compound & symmetry & system & theory & remark & result \\
\hline
α-Sc & - & substitutional Ti (Ti_{Sc}), substituted fraction x = 1/36 & revPBE & - & density of states within about 0.4 eV of the Fermi energy 1.677 states/eV per atom \\
Sn₃S₂Se₄ & R3 & sheet, 2-layer-thick film & HSE06@PBE & doubtful & E_vac − E_CBM 5.21 eV \\